First-principles data

Formula	Symmetry	Method	DOS within ~0.2 eV of E<sub>F</sub> [states/eV per atom]
LaTi2S4I	P4/mmm	PBEsol+SOC	0.571